DFT results

a mean-field microkinetic model on r²SCAN+rVV10//rev-vdW-DF2 (worse than guessing on published processes) predicts that thermal ALD of Rh on Rh(111) from Rh(CH2CHCH2)(CO)2, then NH3, then H2 (doses: 10 Pa for 2 s then 100 Pa for 10 s then 100 Pa for 10 s, with 5 s purges) (remark: this model missed its lab check; the model has no sink for the precursor's carbon, so any that stays limits growth; the slab's lower magnetic state isn't used; unlimited, CVD-like growth from an endless supply of gas, with solid C favoured) has a net Rh growth per cycle at 300 °C of 10 atoms/nm² and a net Rh growth per cycle at 400 °C of 220 atoms/nm².
a mean-field microkinetic model on optB88-vdW//rev-vdW-DF2 (worse than guessing on published processes) gives the [RhCl(PF3)2]2/purge/SiH4/purge sequence for thermal RhSi ALD on MnP-structured RhSi(011) with Si termination (cell axes b < a < c) (doses: 10 Pa for 2 s then 100 Pa for 10 s, with 5 s purges) (remark: this model missed its lab check; growth from the precursor alone may be false; some by-products' volatility is assumed; saturation is unsure, as dense layers rebuild the surface; no growth of RhSi; that may be false, as this functional puts deposition too far uphill) a net Rh growth per cycle at 100 °C of 0.00 atoms/nm² and a net Si growth per cycle at 100 °C of 0.00 atoms/nm².